Simulation summary

monoclinic ZrGe2SiO8 (space group P2/m) by r²SCAN -> calculated bandgap energy 1.94 eV
trigonal Ti3GeO8 (space group P3m1) by PBE0 -> calculated bandgap energy 5.84 eV